Simulation summary

According to DFT-PBEsol, RuWTa2Hf2 in Pmm2, no. 25 (m/n superlattice, m = 2, n = 2) has an energy of formation of -0.17 eV/atom.
At the SevenNet-0 (machine-learned potential) level, Ir2LiSi in Fm-3m, no. 225 shows a shear modulus (Hill average) of 65.03 GPa, a Young's modulus (Hill average) of 178.1 GPa, an elastic constant C11 of 283.9 GPa, an elastic constant C12 of 198.5 GPa, an elastic constant C44 of 86.23 GPa and a Poisson's ratio (Hill average) of 0.369.
At the DFT-r2SCAN level, Zn4HgCdSe2Te4 in C222, no. 21 (m/n superlattice, m = 2, n = 2) shows a density of 6.648 g/cm³, a mean distance to the nearest neighbour of 2.650 Å, a lattice constant a of 4.252 Å, a lattice constant b of 7.443 Å, a lattice constant c of 39.23 Å and a mean distance from Cd to its 4 nearest neighbours of 2.835 Å.
At the r2SCAN+rVV10 level, a sheet of Ni2SnTe2 (two layers, turned 180°, Te over Te) shows a work function of 5.03 eV.
According to DFT-HSE06, CdScCsS3 in Cmcm, no. 63 has a calculated band gap of 3.18 eV.
According to rev-vdW-DF2, TaPtSe4 in P-3m1 (2 + 2 superlattice) has a volume of 22.1 Å³/atom.
According to DFT-PBEsol, Pb3Ir2 in P-3m1, no. 164 has a density of states within about 0.4 eV of the Fermi level of 0.474 states/eV per atom, a shear modulus (Hill average) of 24.91 GPa, a Young's modulus (Hill average) of 69.72 GPa, an elastic constant C11 of 145.8 GPa, an elastic constant C12 of 104.5 GPa and an elastic constant C13 of 106.7 GPa.
At the PBEsol+SOC level, Ag2CuNi in Cmm2 (2 + 2 superlattice) shows a density of states within about 0.4 eV of the Fermi level of 0.663 states/eV per atom.
At the DFT-PBEsol level, GaCoMn2 in F-43m, no. 216 (remark: doubtful) shows a density of states within about 0.4 eV of the Fermi level of 0.522 states/eV per atom, a spin polarisation near the Fermi level of 54.78 % and a largest spin moment on one atom of 2.545 μB.
At the SCAN level, ordered BaMg2Zn0.5Cd0.5Au in P4mm, no. 99 (m/n superlattice, m = 1, n = 1) shows a calculated band gap of 0.00 eV.
At the DFT-r2SCAN level, ordered AgInSe0.5S0.5Te in R3m, no. 160 (m/n superlattice, m = 1, n = 1) shows an energy of formation of -0.34 eV/atom.
At the DFT-PBEsol level, ZrScN2 in P4/mmm, no. 123 shows a volume of 11.5 Å³/atom.
At the DFT (LDA) level, a sheet of Sc2Se3 (two layers, parallel, Se over Sc) shows an ionization energy of 6.45 eV.
At the DFT-r2SCAN level, TaNb3Co2Ni2 in Cm (2 + 2 superlattice) shows a volume of 14.2 Å³/atom.
At the DFT-PBEsol level, TiNbCu4Al2 in P4/mmm (2 + 2 superlattice) shows a density of states within about 0.4 eV of the Fermi level of 0.603 states/eV per atom, a spin polarisation near the Fermi level of 0.95 % and a largest spin moment on one atom of 0.418 μB.
According to PBE0@PBE, LaCN2Cl in P21/m has a calculated band gap of 6.17 eV.